First-principles data

| Crystal | Symmetry | Method | Remark | Volume per atom [A^3/atom] |
|---|---|---|---|---|
| Ge3SnPb4 | Cm | SevenNet-l3i5 (machine-learned potential) | doubtful: it relaxed to a cell whose proportions differ from the given one's by over 8% | 35 |